intermediate of the gas-phase ligand exchange Co(Me-amd)2 + AlH3 → CoH(Me-amd) + AlH2(Me-amd), quartet, with both the old and the new bonds; Me-amd: N,N'-dimethylacetamidinate | ωB97X-D3(BJ) | Co–N separation for the bond that undergoes scission in the reaction: 2.03 Å | Mayer bond order (MBO) of the Co–N bond cleaved during the reaction: 0.53 | Al–H separation for the bond that undergoes scission in the reaction: 1.67 Å | Mayer bond order (MBO) of the Al–H bond cleaved during the reaction: 0.67 | Co–H distance (bond formed in the reaction): 1.85 Å | Mayer bond order of the Co–H bond formed in the reaction: 0.30